Simulation summary

Q: What does TASK on r2SCAN+rVV10 geometries give for a hexagonal wurtzite AlN(0001) slab between the Nb-terminated (111) surfaces of two NbN electrodes shorted together (tFE = 8 cation layers, NbN (rock salt) strained to the FE, abrupt interfaces, single domain) (remark: the same calculation in HSE06 missed its lab check; an electrode reconstructed)?
A: The electron Schottky barrier height with polarization pointing away from the interface is 3.52 eV, the Φn (P pointing toward the interface) is 2.99 eV, the hole barrier Φh at the interface with negative bound polarization charge is 2.48 eV and the Φp (P pointing toward the interface) is 3.01 eV.